DFT results

ScSiSe (space group P4/nmm) by r²SCAN+rVV10 -> ρ 4.52 g/cm3, energy relative to competing phases 142 meV atom⁻¹, atomization energy per atom 5.07 eV per atom, D(EF) 0.36 per eV per atom